DFT results

According to r²SCAN, SrAgAl2 (space group R3m) has a hyperbolic window width of 0.00 eV and an average interband contribution to Im(ε) in the 800–2500 nm range of 21.

At the r²SCAN level, Ge₇La₃Pd₂ (space group No. 10) shows a hyperbolic window width of 0.00 eV and an average interband contribution to Im(ε) in the 800–2500 nm range of 41.